DFT results

BN (boron nitride) (F4̄3m), point defect Siᵢ, uncharged
functional: hybrid DFT (HSE06)
remark: from a small supercell, whose images affect the defect strongly
separation between the silicon atom and each of its 2 nearest nitrogen atoms: 1.72 Å
force constant k of the Si–N stretch (2 nearest N atoms): 20.7 eV/Å²
distance between Si and its 3rd closest N neighbor: 1.76 Å
Si–N bond-stretching force constant k (3rd closest N atom): 16.0 eV/Å²
4th shortest Si–N interatomic distance: 1.87 Å
spring constant along the line from silicon to the 4th closest nitrogen atom: 5.7 eV/Å²

wurtzite GaN (P63mc), Si on Ga's site, charge +1
functional: DFT (r2SCAN)
separation between the silicon atom and each of its 4 nearest nitrogen atoms: 1.78 Å
force constant k of the Si–N stretch (4 nearest N atoms): 11.2 eV/Å²